Calculated properties

* O dangling bond (backed by two Hf) near the interface of amorphous HfO2 on monolayer MoS2, a-HfO2 side of interface 2, d = 1.5 Å: TASK (remark: one site in one model; the same calculation in HSE06 missed its lab check) transition level above valence band of monolayer MoS2 (+1/-1) 0.12 eV
* vacant O site near the amorphous Al2O3/monolayer MoS2 interface, layer: amorphous Al2O3, distance from interface 2: 5.3 Å, bonded atoms: 3 Al: TASK (remark: one site in one model; one charge is only metastable; the same calculation in HSE06 missed its lab check) transition level above valence band of monolayer MoS2 (+1/0) 2.03 eV
* an S vacancy with added F near the interface of amorphous SiO2 on monolayer MoS2, 1.5 Å into the monolayer MoS2 from interface 1: TASK (remark: one site in one model; the same calculation in HSE06 missed its lab check) transition level above valence band of monolayer MoS2 (+1/0) 1.08 eV